DFT results

single free-standing layer of hexagonal BN, one impact of a neutral 25 eV F atom, incident along the normal, aimed at a point 0.1 Å from the highest B atom, on a line that passes 0.10 Å from B at the top and 1.38 Å from N at the top, slab at 0 K | r2SCAN molecular dynamics (remark: not checked against measurements; a longer run might end differently; an atom too slow to escape was removed all the same; one trajectory, not a mean) | substrate broken-bond count (final state) 0.00
beta-trisilicon tetranitride, vanadium-on-Si substitution, charge -2, spin 3/2, about Cs symmetry, nucleus: Si with 4 N at 1.64 to 1.77 Å, 2.98 Å from the atom with the most spin | HSE06 (remark: the isotropic part lacks core polarization) | ²⁹Si A-tensor principal component of least magnitude -6.84 MHz | ²⁹Si hyperfine parameter A2 (principal values ordered by magnitude) -6.88 MHz | largest-magnitude principal component of A(²⁹Si) -8.35 MHz
Ir_1 on monolayer WSe2 | r2SCAN+rVV10 (remark: this method missed its lab check on barriers) | ΔE_hop, easy direction 1.093 eV
a 5-atom Mg cluster on monolayer MoTe2, unreacted with the surface | PBEsol (remark: the same calculation in r2SCAN+rVV10 missed its lab check) | energy of the heaped or upright form relative to the flat-lying form 0.41 eV
non-crystalline In-Ga oxide of metal composition In:Ga = 1:2, Ga atom (bonded to 4 O; to 5 O without the defect; 2.52 Å from the defect) at an O vacancy holding one H (charge +1; as H on metal; the missing O was bonded to 1 In and 2 Ga; nearest metals Ga at 1.9 Å, In at 2.3 Å, Ga at 2.5 Å, Ga at 2.8 Å and Ga at 3.5 Å) | HSE06 on r2SCAN geometries (remark: such values missed their lab check; a learned potential made the glass) | C_Q (e²qQ/h) of ⁷¹Ga 32.4 MHz
Si (Fd-3m), interstitial Ta at the 90° Shockley partial, Burgers vector 1/6⟨112⟩, line along ⟨110⟩, glide plane (111), core structure: glide set, with the single-period reconstruction, one defect per 15.4 Å of line | dielectric-dependent r2SCAN hybrid on r2SCAN geometries (remark: the same calculation in r2SCAN missed its lab check; the clean core has a lower form, which was corrected for) | dislocation binding energy of the defect with charge 0, positive if attractive 0.93 eV
amorphous phase of In-Ga-Zn-O with 5:1:6 cation stoichiometry, O vacancy holding one H (charge 0; as H on metal; the missing O was bonded to 2 In and 2 Zn; nearest metals In at 1.6 Å, In at 2.1 Å, Zn at 2.3 Å, Zn at 3.1 Å and Zn at 3.5 Å) | LAK on r2SCAN geometries (remark: not checked against measurements; a learned potential made the glass; it may ionize in a larger cell; this form is never the stable one in HSE06) | square root of the second central moment of the full EPR spectrum due to In, Ga and H hyperfine interactions 794.4 mT | overall ESR hyperfine broadening from In, Ga and H nuclei (standard deviation σ, single dominant nucleus excluded) 9.8 mT | spin-density participation ratio normalised to a cell of about 160 atoms 0.026
rock-salt magnesium monoxide, C-on-O substitution, charge +4, C3v symmetry, atom: the defect's C, with 3 O and 4 Mg as neighbours | r2SCAN | maximum eigenvalue of the atom's 3×3 on-site Hessian block (all other atoms frozen) 31.8 eV/Å² | middle eigenvalue of the on-site force-constant matrix with all other atoms held fixed 23.8 eV/Å² | on-site force constant along the softest direction (all other atoms fixed) 23.8 eV/Å²